Calculated properties

Q: What does r2SCAN give for neutral antisite platinum on the boron sublattice (Pt$_{\mathrm{B}}$) in ordered Ba$_{0.5}$Sr$_{0.5}$Pt$_{4}$B (P6/mmm, no. 191) (36-atom cell, from the pure elements)?
A: The E$_{f}$ is 3.11 eV.

Task: estimate the HSE06 result for a neutral zirconium vacancy (V$_{\mathrm{Zr}}$) in a sheet of ZrSHBr (48-atom cell, from the pure elements) (remark: doubtful: it includes the strain energy of another functional's geometry).
Answer: E$_{f}$ 5.81 eV